Task: estimate the PBE result for the scandium gallium aluminum oxide ScGa2AlO6 in Cm.
Answer: heat of formation -2.5 eV atom⁻¹

Task: estimate the SevenNet-l3i5 (machine-learned potential) result for the hafnium vanadium oxide HfV3O8 in Pm (remark: without LO-TO splitting).
Answer: highest-frequency Γ mode without LO–TO splitting 905 1/cm